According to DFT (r2SCAN), LaNiSb (P-6m2) has an absorption of a small sphere in water (400 to 700 nm) of 16 μm²/μm³ and an absorption of a small sphere in water (700 to 1350 nm) of 6.2 μm²/μm³.

According to DFT (r2SCAN), orthorhombic Ni6MoNb (Pmm2, #25) has an absorption of a small sphere in water (400 to 700 nm) of 7.4 μm²/μm³ and an absorption of a small sphere in water (700 to 1350 nm) of 2.8 μm²/μm³.

At the DFT (r2SCAN) level, Ba3In2Al2 (C2/m) shows an absorption of a small sphere in water (400 to 700 nm) of 21 μm²/μm³ and an absorption of a small sphere in water (700 to 1350 nm) of 6.9 μm²/μm³.

At the DFT (r2SCAN) level, rhombohedral Al7Pd2Mg3 (R-3m, #166) shows an absorption of a small sphere in water (400 to 700 nm) of 9.8 μm²/μm³ and an absorption of a small sphere in water (700 to 1350 nm) of 2.9 μm²/μm³.

At the DFT (r2SCAN) level, monoclinic Ni2BaGe2 (C2/m, #12) shows an absorption of a small sphere in water (400 to 700 nm) of 22 μm²/μm³ and an absorption of a small sphere in water (700 to 1350 nm) of 6.3 μm²/μm³.

According to DFT (r2SCAN), Mg2NiSn2 (C2/m) has an absorption of a small sphere in water (400 to 700 nm) of 13 μm²/μm³ and an absorption of a small sphere in water (700 to 1350 nm) of 6.2 μm²/μm³.

At the DFT (r2SCAN) level, tetragonal HgPd5As (P4/mmm, #123) shows an absorption of a small sphere in water (400 to 700 nm) of 18 μm²/μm³ and an absorption of a small sphere in water (700 to 1350 nm) of 4.8 μm²/μm³.

At the DFT (r2SCAN) level, Sr2NiIrAl4 (Amm2) shows an absorption of a small sphere in water (400 to 700 nm) of 26 μm²/μm³ and an absorption of a small sphere in water (700 to 1350 nm) of 6.6 μm²/μm³.